Simulation summary

[RPA@r2SCAN] BaCaLaNbO₆ (Cm) (remark: doubtful: the cell and its end members may not have kept one structure): energy of mixing from Ba2LaNbO6 and Ca2LaNbO6 in the C2/m structure = 15.03 meV/atom